First-principles data

Compound; Space group; System; Method; Vibrational quantum of N for the lower of two modes orthogonal to the reaction coordinate (rigid host) [meV]; Higher vibrational energy ħω of N perpendicular to the migration path (host atoms fixed) [meV]
CNb; #225; interstitial nitrogen diffusion, rate-limiting transition state for 3D diffusion, N with 4 C and 4 Nb neighbors; r2SCAN; 81; 81